| Compound | Symmetry | Case | Functional | Remark | Result |
|---|---|---|---|---|---|
| Si (silicon) | - | vanadium interstitial, charge +1, spin 2, about D2d symmetry, nucleus: V with 10 Si at 2.47 to 2.75 Å, part of the defect and with the most spin | HSE06 | the ground state is unsure | net spin within the atom's Voronoi cell 2.790 electrons; s-orbital spin population in the atom's PAW sphere 0.023 electrons; local p-channel spin population (PAW-sphere projection) 0.027 electrons; d-orbital spin population in the atom's PAW sphere 2.529 electrons |
| monoclinic hafnium oxide | No. 14 | W replacing Hf (W(Hf)), charge +1, spin 1/2, about C1 symmetry, nucleus: Hf with 7 O at 2.03 to 2.24 Å, 3.3 Å from the atom with the most spin | DD-PBE0 on HSE06 geometries | - | net spin within the atom's Voronoi cell 0.001 electrons |